DFT results

ErNi2P2 [I4/mmm], (103) slab / RPBE / E_ads of CH3 (RPBE) 1.02 eV / RPBE ΔE_ads(*C) 3.19 eV / ΔE_C* − ΔE_CH3* from RPBE 2.16 eV